With r²SCAN molecular dynamics, we obtain for the recoil ejection of H from the surface of rearranged form of bare monoclinic HfO2(001), then modified (added HCl: 0.9 per nm²) (topmost H, bonded to 1 surface O atom, initial velocity along the outward normal, 1.06 nm² supercell, T = 0 K) (remark: not checked against measurements) a residual outward E_k of escaped H (est., E_recoil = 5.566 eV) of 0.14 eV and a residual outward E_k of escaped H (est., E_recoil = 7.735 eV) of 2.36 eV.